Calculated properties

Formula  System  Theory  Remark  Arrhenius activation energy of the reaction from the adsorbed state at 250 °C [eV]  log10 k_fwd (k_fwd in s⁻¹, adsorbed reactant) at 250 °C  lg(k_rev/s⁻¹), T = 250 °C  log10 of the reactive sticking probability at 250 °C
amorphous HfO2 with 6.7 OH per nm²  reaction OH* + BuSH → SBu* + H2O (BuSH = butanethiol), 1.19 nm² cell, gas at 10 Pa  transition-state theory on r2SCAN+rVV10  this method missed its lab check on sticking probabilities; one patch of a glass that a learned potential made  0.51  7.7  8.9  -1.7